Relaxed structures from a DFT study of In at the coincidence interface of Ru(0001) with O-terminated α-quartz SiO2(0001)

They can include metastable forms and reference structures, such as a clean host or a free molecule. Learned potentials proposed many of the starting structures, and made any amorphous part.

A periodic cell (InO48Ru90Si20), relaxed in r2SCAN with the first 25 atoms held:
159
Lattice="9.4652 2.342 0 -6.7608 7.0261 0 0.3336 -0.0335 25.4261" pbc="T T T"
Si 2.09 1.326 21.896
Si 6.592 3.058 21.914
Si 3.557 6.033 21.892
Si -1.089 5.077 21.99
O 6.552 4.449 22.728
O 3.452 4.636 22.679
O 1.813 2.608 22.83
O -4.709 7.048 22.891
O 6.249 1.89 23.028
O -1.665 6.231 23.013
O 3.222 7.204 22.991
O -0.812 3.856 23.058
Ru -3.401 7.061 24.588
Ru -0.599 7.055 24.646
Ru 7.449 2.318 24.739
Ru -0.624 2.4 24.715
Ru 2.076 2.408 24.726
Ru 4.856 2.367 24.683
Ru -1.95 4.682 24.677
Ru 0.694 4.678 24.705
Ru 3.458 4.68 24.659
Ru 6.185 4.686 24.655
Ru 2.101 7.044 24.679
Ru -5.979 7.071 24.673
Ru 4.692 7.06 24.674
Ru 1.761 0.83 1.289
Ru -2.321 3.174 1.301
Ru 0.4 3.172 1.325
Ru 3.115 3.178 1.303
Ru 5.805 3.197 1.317
Ru 8.521 3.173 1.296
Ru -3.662 5.536 1.265
Ru -0.963 5.538 1.281
Ru 1.75 5.516 1.278
Ru 4.459 5.522 1.279
Ru -2.302 7.854 1.275
Ru 0.397 7.858 1.325
Ru 3.086 7.867 1.31
Ru -0.96 2.395 3.443
Ru 1.761 2.397 3.43
Ru 4.45 2.395 3.427
Ru 7.163 2.404 3.44
Ru -2.319 4.744 3.413
Ru 0.403 4.747 3.421
Ru 3.102 4.74 3.439
Ru 5.794 4.747 3.433
Ru -6.361 7.087 3.434
Ru -3.653 7.08 3.423
Ru -0.96 7.084 3.446
Ru 1.749 7.072 3.428
Ru 4.459 7.079 3.427
Ru 1.754 0.828 5.57
Ru -2.314 3.174 5.564
Ru 0.4 3.173 5.568
Ru 3.106 3.179 5.571
Ru 5.8 3.169 5.594
Ru 8.512 3.172 5.563
Ru -3.661 5.518 5.582
Ru -0.959 5.514 5.568
Ru 1.749 5.514 5.582
Ru 4.451 5.517 5.575
Ru -2.309 7.857 5.571
Ru 0.396 7.856 5.566
Ru 3.106 7.854 5.578
Ru -0.96 2.39 7.696
Ru 1.752 2.383 7.7
Ru 4.455 2.383 7.727
Ru 7.153 2.388 7.697
Ru -2.306 4.732 7.699
Ru 0.399 4.731 7.69
Ru 3.102 4.735 7.736
Ru 5.793 4.715 7.714
Ru -6.35 7.079 7.704
Ru -3.657 7.076 7.709
Ru -0.963 7.081 7.718
Ru 1.748 7.073 7.691
Ru 4.462 7.063 7.719
Ru -2.323 3.147 9.803
Ru 0.379 3.144 9.797
Ru 8.507 3.175 9.799
Ru -0.963 5.523 9.803
Ru 0.386 7.845 9.813
Ru 3.105 7.834 9.805
Ru 1.786 0.817 9.851
Ru 5.796 3.137 9.883
Ru 3.118 3.189 9.864
Ru -3.653 5.538 9.861
Ru 1.749 5.522 9.856
Ru 4.438 5.495 9.875
Ru -2.31 7.841 9.871
Ru 1.722 2.392 11.84
Ru 0.436 4.639 11.818
Ru -6.417 7.035 11.795
Ru -0.954 2.384 11.854
Ru 7.252 2.432 11.879
Ru -2.338 4.617 11.851
Ru 5.843 4.763 11.904
Ru 1.758 7.082 11.874
Ru 4.429 7.122 11.86
Ru 4.425 2.541 11.966
Ru 2.993 4.707 11.995
Ru -3.803 6.967 12.072
In -0.987 6.972 12.324
O 4.366 1.101 13.54
O -3.03 3.611 13.563
O 1.496 4.491 13.597
O 2.164 9.168 13.584
O -4.539 5.718 13.737
O -0.786 2.367 13.819
O 4.006 3.551 13.762
O 0.535 6.934 13.818
Si -0.305 1.051 14.612
Si -3.655 4.664 14.632
Si 4.444 2.3 14.697
Si 1.129 5.694 14.665
O 1.233 1.308 15.076
O 5.947 2.603 15.176
O -2.446 5.422 15.405
O 2.437 6.266 15.395
O 4.987 6.169 15.741
O 0.13 5.081 15.768
O 3.598 1.804 15.967
O 8.394 2.994 15.981
Si 2.087 1.446 16.438
Si 6.913 2.607 16.47
Si -1.305 5.014 16.488
Si 3.573 6.05 16.504
O -1.544 3.528 17.063
O 0.077 8.167 17.127
O 3.364 4.604 17.183
O -4.74 7.103 17.277
O 1.61 2.655 17.403
O 6.488 3.71 17.571
O -1.364 6.054 17.72
O 3.479 7.161 17.658
Si -2.231 2.645 18.228
Si 2.374 3.834 18.208
Si -0.73 7.414 18.305
Si -5.465 6.159 18.374
O 1.247 4.804 18.844
O 4.821 1.277 18.876
O 6.095 5.848 18.971
O 2.669 9.169 19.004
O -1.115 2.176 19.302
O 3.248 3.276 19.432
O -4.36 5.846 19.521
O 0.319 7.137 19.501
Si -0.425 0.939 20.082
Si 4.291 2.231 20.061
Si 1.144 5.873 20.057
Si -3.575 4.58 20.156
O 2.617 6.238 20.584
O 0.964 1.382 20.748
O 5.516 3.039 20.715
O -2.121 4.943 20.766
O 3.546 1.351 21.189
O 8.041 2.753 21.241
O 0.36 5.335 21.358
O 5.05 6.309 21.366

A periodic cell (InO48Ru90Si20), relaxed in r2SCAN with the first 25 atoms held:
159
Lattice="9.4652 2.342 0 -6.7608 7.0261 0 0.3336 -0.0335 25.4261" pbc="T T T"
Si 2.09 1.326 21.896
Si 6.592 3.058 21.914
Si 3.557 6.033 21.892
Si -1.089 5.077 21.99
O 6.552 4.449 22.728
O 3.452 4.636 22.679
O 1.813 2.608 22.83
O -4.709 7.048 22.891
O 6.249 1.89 23.028
O -1.665 6.231 23.013
O 3.222 7.204 22.991
O -0.812 3.856 23.058
Ru -3.401 7.061 24.588
Ru -0.599 7.055 24.646
Ru 7.449 2.318 24.739
Ru -0.624 2.4 24.715
Ru 2.076 2.408 24.726
Ru 4.856 2.367 24.683
Ru -1.95 4.682 24.677
Ru 0.694 4.678 24.705
Ru 3.458 4.68 24.659
Ru 6.185 4.686 24.655
Ru 2.101 7.044 24.679
Ru -5.979 7.071 24.673
Ru 4.692 7.06 24.674
Ru 1.758 0.84 1.288
Ru -2.322 3.185 1.297
Ru 0.397 3.182 1.319
Ru 3.113 3.186 1.303
Ru 5.804 3.209 1.316
Ru 8.518 3.183 1.293
Ru -3.665 5.546 1.262
Ru -0.965 5.546 1.286
Ru 1.749 5.526 1.279
Ru 4.458 5.531 1.279
Ru -2.305 7.864 1.277
Ru 0.395 7.869 1.326
Ru 3.083 7.877 1.309
Ru 0.395 0.087 3.428
Ru 1.752 2.415 3.425
Ru 4.445 2.418 3.43
Ru 7.158 2.429 3.438
Ru -2.322 4.765 3.413
Ru 0.396 4.766 3.418
Ru 3.098 4.761 3.433
Ru 5.791 4.769 3.426
Ru -3.659 7.106 3.427
Ru -0.963 7.104 3.43
Ru 1.742 7.096 3.43
Ru 4.454 7.102 3.421
Ru -0.963 2.419 3.458
Ru 1.746 0.868 5.586
Ru -2.319 3.212 5.563
Ru 0.391 3.213 5.568
Ru 3.1 3.211 5.566
Ru 5.794 3.211 5.592
Ru 8.504 3.207 5.566
Ru -3.672 5.559 5.562
Ru -0.964 5.552 5.58
Ru 1.742 5.551 5.566
Ru 4.444 5.556 5.564
Ru -2.316 7.894 5.566
Ru 0.383 7.89 5.561
Ru 3.095 7.893 5.572
Ru 0.397 0.105 7.69
Ru -0.968 2.439 7.699
Ru 1.74 2.433 7.698
Ru 4.45 2.43 7.732
Ru 7.144 2.438 7.699
Ru -2.317 4.783 7.69
Ru 0.377 4.782 7.692
Ru 3.102 4.779 7.712
Ru 5.789 4.771 7.694
Ru -3.663 7.136 7.722
Ru -0.98 7.128 7.717
Ru 1.73 7.13 7.701
Ru 4.442 7.118 7.705
Ru -2.314 3.203 9.79
Ru 0.358 3.192 9.795
Ru 3.116 3.24 9.84
Ru 8.495 3.253 9.795
Ru -3.687 5.599 9.823
Ru -0.979 5.592 9.845
Ru 1.764 5.566 9.796
Ru 4.429 5.563 9.836
Ru 0.358 7.893 9.832
Ru 3.078 7.9 9.793
Ru 1.767 0.882 9.866
Ru 5.793 3.209 9.882
Ru -2.329 7.902 9.903
Ru 0.351 0.07 11.821
Ru -2.359 4.76 11.822
Ru 0.437 4.784 11.793
Ru 1.675 7.122 11.831
Ru 4.424 7.198 11.835
Ru 7.222 2.448 11.887
Ru 1.757 2.456 11.858
Ru 3.02 4.772 11.915
Ru 5.743 4.844 11.891
Ru 4.427 2.585 11.954
Ru -3.751 7.025 12.034
Ru -0.856 7.084 11.996
In -0.966 2.52 12.45
O -2.218 8.006 13.374
O -2.989 3.643 13.53
O 8.92 2.269 13.616
O 1.55 4.545 13.569
O 0.499 6.931 13.641
O -4.53 5.722 13.692
O 3.995 3.358 13.822
O -0.803 2.407 14.482
Si -3.688 4.655 14.605
Si 1.075 5.734 14.603
Si 4.584 2.108 14.652
Si -0.241 0.97 14.85
O 1.352 1.089 15.144
O 6.085 2.461 15.123
O 2.314 6.365 15.407
O -2.541 5.393 15.465
O 4.883 6.115 15.609
O 0.035 5.145 15.676
O 3.757 1.576 15.927
O 8.528 2.665 16.163
Si 3.508 6.07 16.443
Si 2.238 1.335 16.46
Si 6.966 2.466 16.49
Si -1.347 4.969 16.481
O -1.536 3.478 17.057
O 3.326 4.621 17.118
O 0.002 8.046 17.143
O 1.738 2.601 17.338
O -4.62 7.069 17.401
O 6.513 3.639 17.511
O 3.519 7.155 17.62
O -1.401 5.951 17.765
Si -2.222 2.572 18.201
Si 2.408 3.812 18.172
Si -0.778 7.317 18.339
Si -5.432 6.111 18.41
O 1.26 4.739 18.843
O 4.795 1.203 18.911
O 6.11 5.757 18.983
O 2.696 9.092 19.053
O -1.097 2.1 19.262
O 3.312 3.284 19.389
O 0.301 7.067 19.512
O -4.354 5.76 19.563
Si -0.411 0.895 20.088
Si 4.303 2.217 20.058
Si 1.152 5.816 20.055
Si -3.555 4.497 20.164
O 2.622 6.212 20.575
O 0.973 1.376 20.741
O 5.541 3.02 20.697
O -2.107 4.895 20.765
O 3.548 1.374 21.204
O 8.052 2.749 21.262
O 0.372 5.3 21.367
O 5.063 6.257 21.385

A periodic cell (InO48Ru90Si20), relaxed in r2SCAN with the first 25 atoms held:
159
Lattice="9.4652 2.342 0 -6.7608 7.0261 0 0.3336 -0.0335 25.4261" pbc="T T T"
Si 2.09 1.326 21.896
Si 6.592 3.058 21.914
Si 3.557 6.033 21.892
Si -1.089 5.077 21.99
O 6.552 4.449 22.728
O 3.452 4.636 22.679
O 1.813 2.608 22.83
O -4.709 7.048 22.891
O 6.249 1.89 23.028
O -1.665 6.231 23.013
O 3.222 7.204 22.991
O -0.812 3.856 23.058
Ru -3.401 7.061 24.588
Ru -0.599 7.055 24.646
Ru 7.449 2.318 24.739
Ru -0.624 2.4 24.715
Ru 2.076 2.408 24.726
Ru 4.856 2.367 24.683
Ru -1.95 4.682 24.677
Ru 0.694 4.678 24.705
Ru 3.458 4.68 24.659
Ru 6.185 4.686 24.655
Ru 2.101 7.044 24.679
Ru -5.979 7.071 24.673
Ru 4.692 7.06 24.674
Ru 1.771 0.842 1.289
Ru -2.31 3.188 1.298
Ru 0.409 3.186 1.325
Ru 3.123 3.189 1.304
Ru 5.815 3.211 1.317
Ru 8.531 3.184 1.297
Ru -3.652 5.546 1.261
Ru -0.953 5.55 1.281
Ru 1.76 5.528 1.278
Ru 4.471 5.535 1.28
Ru -2.291 7.867 1.279
Ru 0.408 7.873 1.329
Ru 3.096 7.881 1.31
Ru 0.422 0.093 3.438
Ru -0.936 2.426 3.44
Ru 1.782 2.425 3.43
Ru 4.473 2.423 3.431
Ru 7.188 2.434 3.442
Ru -2.294 4.774 3.434
Ru 0.427 4.772 3.421
Ru 3.127 4.77 3.438
Ru 5.818 4.779 3.431
Ru -3.63 7.109 3.417
Ru -0.937 7.111 3.433
Ru 1.771 7.101 3.431
Ru 4.482 7.107 3.422
Ru 1.79 0.88 5.569
Ru -2.27 3.223 5.565
Ru 0.435 3.225 5.587
Ru 3.14 3.224 5.567
Ru 5.841 3.221 5.584
Ru 8.553 3.219 5.562
Ru -3.621 5.566 5.572
Ru -0.92 5.563 5.567
Ru 1.788 5.561 5.574
Ru 4.493 5.568 5.581
Ru -2.268 7.902 5.587
Ru 0.432 7.905 5.566
Ru 3.14 7.904 5.572
Ru 0.461 0.115 7.717
Ru -0.903 2.458 7.705
Ru 1.794 2.453 7.705
Ru 4.512 2.453 7.711
Ru 7.204 2.457 7.704
Ru -2.256 4.794 7.73
Ru 0.439 4.794 7.705
Ru 3.166 4.808 7.72
Ru 5.852 4.798 7.701
Ru -3.607 7.134 7.696
Ru -0.905 7.14 7.712
Ru 1.796 7.147 7.703
Ru 4.505 7.133 7.705
Ru 1.838 0.897 9.844
Ru -2.249 3.233 9.819
Ru 0.446 3.217 9.846
Ru 5.879 3.237 9.839
Ru 8.573 3.249 9.818
Ru 3.166 3.251 9.819
Ru -3.593 5.587 9.831
Ru -0.918 5.602 9.835
Ru 1.816 5.593 9.809
Ru 0.435 7.925 9.836
Ru 3.172 7.922 9.825
Ru 4.534 5.592 9.877
Ru -2.23 7.907 9.851
Ru 0.429 0.11 11.83
Ru 4.485 2.51 11.839
Ru 0.546 4.76 11.831
Ru 1.757 7.151 11.834
Ru -0.864 2.434 11.914
Ru 1.875 2.447 11.879
Ru 7.293 2.475 11.877
Ru 3.083 4.824 11.877
Ru 5.845 4.785 11.934
Ru -3.532 7.176 11.909
Ru 4.481 7.16 11.924
Ru -0.866 7.212 12.155
In -2.184 4.796 12.364
O 8.764 2.176 13.501
O 3.508 2.578 13.642
O 1.714 4.624 13.589
O 0.58 6.958 13.656
O -2.247 7.247 13.757
O -0.897 2.403 13.894
O 5.768 4.884 13.882
O 4.432 7.182 13.886
Si -0.519 1.015 14.621
Si 1.055 5.718 14.616
Si 4.264 1.57 14.674
Si 5.391 6.199 14.745
O 1.01 1.119 15.121
O -2.72 4.707 15.144
O 5.605 2.284 15.229
O -0.152 5.01 15.419
O 2.137 6.302 15.655
O 8.086 2.874 15.887
O 3.414 1.177 15.988
O 4.688 5.715 16.105
Si -1.515 4.759 16.242
Si 1.885 0.973 16.458
Si 6.642 2.453 16.454
Si 3.211 5.769 16.736
O -1.52 3.356 17.048
O -5.086 6.547 17.11
O 2.751 4.3 17.18
O -0.051 8.063 17.212
O -1.645 5.957 17.34
O 6.322 3.618 17.535
O 1.492 2.073 17.586
O 3.289 6.726 18.017
Si 7.189 4.823 18.19
Si -0.676 6.954 18.191
Si 2.369 3.225 18.308
Si 3.851 8.165 18.454
O 0.569 6.144 18.81
O 3.728 2.581 18.86
O 6.133 5.73 19
O 2.611 8.937 19.134
O -1.148 1.96 19.224
O -1.468 7.624 19.423
O 1.574 3.905 19.539
O -4.356 5.726 19.479
Si -0.422 0.817 20.1
Si 4.525 1.87 20.051
Si -3.55 4.49 20.15
Si 1.271 5.409 20.052
O 2.614 6.127 20.581
O 0.973 1.303 20.733
O 5.549 2.95 20.685
O -2.105 4.87 20.764
O 3.546 1.345 21.209
O 8.064 2.732 21.314
O 0.328 5.442 21.356
O 5.056 6.29 21.382

A slab (InO48Ru90Si20), relaxed in r2SCAN with the first 25 atoms held:
159
Lattice="9.4652 2.342 0 -6.7608 7.0261 0 0 0 37.14" pbc="T T F"
Si 2.09 1.326 15.209
Si 6.592 3.058 15.228
Si 3.557 6.033 15.206
Si -1.089 5.077 15.303
O 6.552 4.449 16.041
O 3.452 4.636 15.992
O 1.813 2.608 16.143
O -4.709 7.048 16.205
O 6.249 1.89 16.342
O -1.665 6.231 16.326
O 3.222 7.204 16.305
O -0.812 3.856 16.372
Ru -3.401 7.061 17.901
Ru -0.624 2.4 18.028
Ru 2.076 2.408 18.04
Ru 4.856 2.367 17.996
Ru -1.95 4.682 17.99
Ru 0.694 4.678 18.018
Ru 3.458 4.68 17.973
Ru 6.185 4.686 17.969
Ru 2.101 7.044 17.993
Ru -5.979 7.071 17.987
Ru -0.599 7.055 17.959
Ru 4.692 7.06 17.988
Ru 7.449 2.318 18.052
O -1.028 1.63 6.493
O 3.565 2.67 6.6
O -4.172 4.884 6.568
O 0.581 6.056 6.555
O -0.002 7.231 7.494
O -1.49 2.721 7.586
O 3.099 3.805 7.645
O -4.781 6.005 7.558
Si -0.612 1.429 8.044
Si 4.044 2.578 8.144
Si -3.843 4.815 8.149
Si 0.901 6.045 8.14
O 0.887 1.577 8.554
O 5.556 2.836 8.572
O -2.418 5.2 8.749
O 2.344 6.386 8.73
O 8.148 2.682 8.994
O 4.934 6.063 9.121
O 3.421 1.507 9.176
O 0.187 5.01 9.153
Si 6.693 2.54 9.672
Si 1.92 1.338 9.764
Si -1.274 4.868 9.829
Si 3.469 5.971 9.804
O -0.186 8.071 10.272
O -1.436 3.366 10.399
O 3.21 4.479 10.376
O -4.974 6.908 10.442
O 1.648 2.446 10.914
O 6.554 3.591 10.898
O -1.413 5.906 11.068
O 3.398 6.968 11.071
Si 2.36 3.743 11.548
Si -2.201 2.537 11.561
Si -0.808 7.319 11.562
Si -5.543 6.022 11.675
O 1.245 4.707 12.207
O -1.981 8.202 12.215
O 6.136 5.783 12.269
O 2.643 9.064 12.37
O -1.115 2.092 12.666
O 3.359 3.32 12.731
O -4.344 5.786 12.748
O 0.355 7.098 12.667
Si 1.145 5.861 13.34
Si -0.417 0.859 13.432
Si 4.316 2.204 13.368
Si -3.562 4.538 13.433
O 2.6 6.241 13.905
O 0.984 1.335 14.049
O 5.572 2.991 13.991
O -2.129 4.922 14.083
O 3.552 1.376 14.519
O 8.068 2.717 14.623
O 5.039 6.296 14.645
O 0.337 5.395 14.656
Ru -0.609 0.801 20.036
Ru 2.095 0.802 20.025
Ru -1.985 3.145 20.043
Ru 3.448 3.147 20.043
Ru -3.327 5.505 20.006
Ru -0.628 5.507 20.026
Ru 2.084 5.485 20.018
Ru 4.795 5.493 20.021
Ru -1.967 7.827 20.02
Ru 3.419 7.838 20.049
Ru 0.734 3.143 20.059
Ru 6.141 3.169 20.057
Ru 0.733 7.832 20.069
Ru -0.622 2.369 22.181
Ru 2.092 2.371 22.188
Ru 4.784 2.369 22.168
Ru 7.5 2.381 22.186
Ru -1.983 4.72 22.157
Ru 0.741 4.718 22.165
Ru 3.437 4.715 22.172
Ru 6.131 4.723 22.173
Ru 2.084 7.047 22.174
Ru -6.028 7.065 22.175
Ru -3.319 7.058 22.161
Ru -0.623 7.057 22.171
Ru 4.79 7.054 22.164
Ru -0.617 0.813 24.331
Ru 2.089 0.812 24.321
Ru -1.971 3.155 24.316
Ru 0.734 3.153 24.32
Ru 3.436 3.155 24.316
Ru 6.141 3.153 24.321
Ru -3.325 5.498 24.313
Ru -0.621 5.497 24.31
Ru 2.085 5.494 24.331
Ru 4.788 5.5 24.316
Ru -1.973 7.836 24.331
Ru 0.732 7.838 24.319
Ru 3.437 7.836 24.319
Ru 4.788 2.374 26.449
Ru -1.971 4.719 26.446
Ru 0.733 4.714 26.448
Ru 6.143 4.717 26.447
Ru 4.787 7.058 26.449
Ru -0.617 2.375 26.452
Ru 2.086 2.374 26.468
Ru 7.498 2.377 26.459
Ru 3.436 4.714 26.453
Ru -6.025 7.061 26.451
Ru -3.324 7.059 26.45
Ru -0.625 7.059 26.454
Ru 2.087 7.053 26.454
Ru -0.616 0.811 28.595
Ru 2.087 0.827 28.569
Ru 0.743 3.147 28.568
Ru 3.426 3.15 28.567
Ru -1.97 3.163 28.579
Ru 6.145 3.156 28.583
Ru -3.331 5.494 28.581
Ru -0.622 5.499 28.582
Ru 2.082 5.495 28.594
Ru 4.796 5.492 28.578
Ru -1.972 7.843 28.597
Ru 0.733 7.838 28.579
Ru 3.436 7.835 28.583
Ru -0.681 2.37 30.645
Ru 4.851 2.379 30.648
Ru 7.473 2.377 30.637
Ru 6.178 4.71 30.626
Ru -1.985 4.753 30.627
Ru 0.7 4.764 30.646
Ru 3.464 4.772 30.645
Ru -6.056 7.005 30.647
Ru -3.289 7.011 30.645
Ru -0.613 7.037 30.637
Ru 4.765 7.028 30.627
Ru 2.101 7.077 30.637
In 2.085 2.374 31.214

A slab (InO48Ru91Si20), relaxed in r2SCAN with the first 25 atoms held:
160
Lattice="9.4652 2.342 0 -6.7608 7.0261 0 0 0 37.14" pbc="T T F"
Si 2.09 1.326 15.209
Si 6.592 3.058 15.228
Si 3.557 6.033 15.206
Si -1.089 5.077 15.303
O 6.552 4.449 16.041
O 3.452 4.636 15.992
O 1.813 2.608 16.143
O -4.709 7.048 16.205
O 6.249 1.89 16.342
O -1.665 6.231 16.326
O 3.222 7.204 16.305
O -0.812 3.856 16.372
Ru -3.401 7.061 17.901
Ru -0.624 2.4 18.028
Ru 2.076 2.408 18.04
Ru 4.856 2.367 17.996
Ru -1.95 4.682 17.99
Ru 0.694 4.678 18.018
Ru 3.458 4.68 17.973
Ru 6.185 4.686 17.969
Ru 2.101 7.044 17.993
Ru -5.979 7.071 17.987
Ru -0.599 7.055 17.959
Ru 4.692 7.06 17.988
Ru 7.449 2.318 18.052
O -1.027 1.623 6.493
O 3.566 2.666 6.601
O -4.175 4.889 6.569
O 0.58 6.056 6.554
O -0.006 7.227 7.494
O -1.49 2.717 7.583
O 3.099 3.802 7.644
O -4.785 6.005 7.562
Si -0.612 1.426 8.043
Si 4.044 2.576 8.145
Si -3.846 4.815 8.15
Si 0.899 6.041 8.139
O 0.888 1.576 8.553
O 5.556 2.834 8.573
O -2.421 5.198 8.75
O 2.341 6.382 8.731
O 8.148 2.681 8.996
O 0.185 5.003 9.149
O 4.931 6.061 9.119
O 3.421 1.505 9.178
Si 6.693 2.538 9.673
Si 1.92 1.337 9.764
Si -1.275 4.865 9.828
Si 3.467 5.969 9.803
O -0.186 8.069 10.271
O -1.438 3.363 10.398
O 3.209 4.477 10.376
O -4.975 6.907 10.442
O 1.647 2.444 10.914
O 6.553 3.588 10.899
O -1.41 5.903 11.067
O 3.397 6.967 11.069
Si 2.36 3.74 11.548
Si -2.201 2.534 11.561
Si -0.807 7.316 11.562
Si -5.544 6.021 11.675
O 1.246 4.705 12.208
O -1.98 8.199 12.216
O 6.137 5.781 12.27
O 2.643 9.062 12.371
O -1.115 2.09 12.665
O 3.36 3.317 12.73
O -4.344 5.784 12.747
O 0.357 7.096 12.666
Si 1.145 5.86 13.34
Si -0.416 0.858 13.432
Si 4.317 2.201 13.368
Si -3.562 4.537 13.433
O 2.601 6.24 13.905
O 0.984 1.334 14.049
O 5.573 2.989 13.991
O -2.129 4.922 14.083
O 3.552 1.375 14.519
O 8.068 2.717 14.624
O 5.039 6.295 14.645
O 0.337 5.394 14.656
Ru -0.611 0.801 20.036
Ru 2.095 0.8 20.029
Ru -1.986 3.144 20.041
Ru 3.448 3.148 20.046
Ru -3.329 5.505 20.005
Ru -0.628 5.506 20.025
Ru 2.084 5.486 20.018
Ru 4.794 5.492 20.018
Ru -1.968 7.825 20.02
Ru 3.419 7.838 20.049
Ru 0.734 3.143 20.063
Ru 6.14 3.17 20.056
Ru 0.732 7.831 20.069
Ru -0.625 2.37 22.184
Ru 2.091 2.371 22.173
Ru 4.784 2.371 22.171
Ru 7.498 2.381 22.185
Ru -1.986 4.718 22.159
Ru 0.738 4.718 22.169
Ru 3.438 4.716 22.178
Ru 6.128 4.725 22.178
Ru 2.083 7.047 22.173
Ru -6.029 7.063 22.179
Ru -3.321 7.057 22.166
Ru -0.624 7.057 22.169
Ru 4.79 7.054 22.169
Ru -0.62 0.813 24.317
Ru 2.086 0.81 24.321
Ru -1.973 3.156 24.32
Ru 0.73 3.155 24.319
Ru 3.437 3.156 24.319
Ru 6.138 3.155 24.325
Ru -3.327 5.497 24.316
Ru -0.624 5.494 24.312
Ru 2.084 5.495 24.32
Ru 4.786 5.499 24.323
Ru -1.974 7.838 24.319
Ru 0.731 7.838 24.318
Ru 3.435 7.835 24.323
Ru 0.726 4.717 26.449
Ru -0.621 7.058 26.447
Ru -0.62 2.374 26.454
Ru 2.081 2.374 26.452
Ru 4.788 2.373 26.453
Ru 7.493 2.37 26.455
Ru -1.973 4.718 26.451
Ru 3.44 4.718 26.463
Ru 6.136 4.72 26.458
Ru -6.029 7.061 26.454
Ru -3.323 7.061 26.451
Ru 2.083 7.059 26.451
Ru 4.786 7.054 26.46
Ru -0.621 0.815 28.589
Ru 2.082 0.813 28.589
Ru -1.971 3.159 28.584
Ru 0.733 3.155 28.589
Ru 3.437 3.152 28.584
Ru 6.141 3.152 28.584
Ru -3.321 5.502 28.584
Ru -0.623 5.501 28.599
Ru 2.077 5.499 28.582
Ru 4.788 5.497 28.6
Ru -1.969 7.839 28.6
Ru 0.73 7.836 28.599
Ru 3.431 7.84 28.586
Ru -0.628 2.384 30.636
Ru 2.092 2.377 30.637
Ru 4.788 2.378 30.641
Ru 7.494 2.38 30.639
Ru -1.977 4.718 30.641
Ru 0.732 4.711 30.638
Ru -6.034 7.051 30.636
Ru -3.329 7.061 30.637
Ru -0.622 7.06 30.641
Ru 2.086 7.058 30.641
Ru 3.376 4.688 30.653
Ru 6.196 4.682 30.653
Ru 4.789 7.126 30.653
In 4.793 5.498 32.874
